Calculated properties

* HgMgSe2 in P3m1: GGA-PBEsol V/N 28 Å³/atom
* B3N2P in Cm: GFN1-xTB (tight binding) (remark: without LO-TO splitting) top zone-centre optical mode 1148 cm^-1
* BiClMn2 in P3m1, at p = 1.5 GPa: GGA-PBE net magnetization 0.0 μ_B/atom
* FeNi2Ti2Zr in P2_1/m, ε_biax = +1% in the (001) plane: DFT-LDA DOS near EF (about ±0.4 eV) 0.790 states/eV per atom
* IK in Pm-3m, ε_biax = +1.6% in the (110) plane: rSCAN effective mass of electrons 0.30 m_0 [experimental value: unstrained IK (rock salt, Fm-3m): electron mass 0.54 m_e (polaron mass)]
* LaO6Sc2Y in Pm: GGA-PBE E_form -3.4 eV/atom
* HfO4Zr in I4_1/a: DFT-LDA calculated minimum direct band gap 4.206 eV
* PbSb2Te4 in I-4m2: GGA-PBE V/N 36 Å³/atom
* O8TaTiV2 in Cm, ε_biax = -3% in the (001) plane: PBEsol0 maximum site-projected spin moment 1.370 μ_B
* Nb3O8Zr in Cmmm: MACE-MPA-0 (machine-learned potential) V/N 13 Å³/atom
* Cd2STe in Cm: GGA-PBEsol E_form -0.5 eV/atom
* AlB2-type B2Ta in P6/mmm: PET-MAD-S 1.6 (machine-learned potential) C44 252.3 GPa, Poisson's ratio νH in the Hill approximation 0.184, polycrystalline P-wave velocity 6.487 km/s, transverse wave speed cT in a polycrystalline solid 4.036 km/s, Debye temperature ΘD from the average sound velocity 633.8 K [experimental value: Debye temperature 452 K (calorimetric, low temperature, acoustic modes only convention, low-temperature heat capacity)]